Computed values

Q: What does BEEF-vdW give for FeScBa₂O₆ (space group No. 123) (↑↑↓)?
A: The largest local magnetic moment (spin contribution) is 2.537 Bohr magnetons.

Q: What does PBEsol give for Ni₂AgCo₇ (space group No. 156)?
A: The total magnetic moment per atom is 1.3 μ_B/atom.